Q: What does optB86b-vdW give for a neutral Co-on-Al antisite (next to 8 Al and 6 Co) in Co7Al9 in Pm-3m (32-atom cell)?
A: The DOS near E_F (about ±0.4 eV) is 0.514 states/eV per atom, the spin polarization P close to the Fermi level is 3.28 %, the M_tot per cell is 0.562 Bohr magnetons and the maximum spin magnetic moment on a single atom is 0.061 Bohr magnetons.